Computed values

r²SCAN predicts that Zn2InTaN4 [Pmn21] has an E_f of -0.55 eV atom⁻¹. r²SCAN predicts that Sr4Nb3O10 [I4/mmm] has an unscreened intraband plasma energy of 3.62 eV, a lowest unscreened intraband plasma energy over electric-field directions of 1.42 eV, a position of the lowest plasmon resonance of 2.06 eV, a width of the transparency window above the plasmon of 2.73 eV, a Q_LSP (−ε′/ε″) at 633 nm of 2.1 and a percentage of solar radiation absorbed by an opaque slab of 42 %. r2SCAN+rVV10 shifted to the HSE06 gap predicts that Cs4AgI2Cl [P2/m] has a long-wavelength limit of the optical refractive index n_∞ of 1.83, a high-frequency dielectric constant ε_∞ of 3.34, a n at 589 nm of 1.98, a long-wavelength Δn of 0.011, a birefringence at 589 nm of 0.061 and a direct absorption edge (α = 1 μm⁻¹) of 2.67 eV. r²SCAN predicts that CaAu4Al3 [P4/mmm] has an ε_1 at 633 nm of -18 and an absorptive part ε_2 of the complex permittivity for 633 nm light of 16. r2SCAN+U predicts that Co2Te3O8 [C2/c] has an avg. Bader vol. (Co) of 9.7 Å3, an avg. Bader vol. (Te) of 19.9 Å3 and an avg. Bader vol. (O) of 14.0 Å3. r²SCAN predicts that Sr4NF5 [Immm] has a hull distance of 54 meV per atom, a cohesive energy of 4.96 eV atom⁻¹ and a ρ_calc of 4.17 g/cc. r²SCAN predicts that NiV2Te4 [C2/m] has a n(Ni 3d) per atom summed over filled states of 8.8, a centre of gravity of the occupied Ni 3d states with respect to the Fermi energy of -2.40 eV, a n(V 3d) per atom summed over filled states of 3.9, a centre of gravity of the occupied V 3d states with respect to the Fermi energy of -1.62 eV, a n(Te 5s) per atom summed over filled states of 1.8 and a centre of gravity of the occupied Te 5s states with respect to the Fermi energy of -11.51 eV. r2SCAN+SOC predicts that C10H8Cl3NOS [P-1] has a magnitude of the valence-band spin splitting of 0.00 meV, a k-linear spin-splitting coefficient of the valence band of 0.00 eV Å, an energy separation of the spin-split conduction bands of 0.00 meV and a spin-splitting coefficient α_CB of 0.00 eV Å. r²SCAN predicts that SrIr3Ge2 [P6/mmm] has a Fermi-level DOS including spin-orbit effects of 0.37 per eV per atom. r²SCAN predicts that BaCu2F8 [C2] has a r2SCAN band gap without spin-orbit coupling of 1.26 eV. r²SCAN gives ScZr5Al3 [P63/mcm] a shear modulus μ of 58.2 GPa, a Young's modulus (Y) of 146 GPa, a Poisson ratio of 0.26, a ρ_calc of 5.20 g/cc, a bulk modulus of 101 GPa and an elastic anisotropy (universal index) of 0.19. r2SCAN+rVV10 gives C13H13N3OS [P21] a m*_DOS (electrons) of 2.5 m_0, a N_c at 300 K of 9.8e+19 per cm³, a gap to the next-higher conduction band of 0.08 eV, an effective mass of holes of 28 m_0, a density of states effective mass of holes of 20 m_0 and an effective valence band density of states (300 K) of 2.2e+21 per cm³.